Simulation summary

crystal & space group & case & theory & V/N [Å³/atom] \\
\hline
ordered CuAsSe$_{0.5}$S$_{0.5}$ & Pc & - & r2SCAN+D3(BJ) & 17 \\
WInO$_4$ & P$\bar{3}$m1 & -3% (10$\bar{1}$0) biaxial strain & PET-OMat-S (machine-learned potential) & 19 \\
ordered MgZnZr$_{0.5}$Ti$_{0.5}$Ir & P$\bar{4}$m2 & - & SOGGA & 16 \\
Co$_4$PtNi & P$\bar{6}$m2 & - & DFT-HSE06 & 13 \\
Pd$_9$Ni$_2$Au & P4/mmm & at 9 GPa & DFT-PBEsol & 14 \\
ordered Ba$_{0.5}$Sr$_{0.5}$Co$_2$P$_4$ & P4/mmm & +2% (001) biaxial strain & DFT-PBEsol & 17 \\
Sb$_6$MoO$_{12}$ & R$\bar{3}$ & - & DFT-r2SCAN & 16 \\
TaCr2AlC2 & P63/mmc & - & r2SCAN+rVV10 & 12 \\